Computed values

HSE06 ΔSCF on r2SCAN+rVV10 geometries predicts that a Ga atom (bonded to 3 C, and to O of the surface) of intact adsorbed GaEt3 on clean α-Al2O3(0001) slab (0.73 nm⁻² coverage) (remark: not checked against measurements; at best metastable, as a reacted form is lower) has a core-level Ga 2p3/2 binding-energy shift (relative to Ga bonded to 3 C in gaseous GaEt3) of -0.39 eV.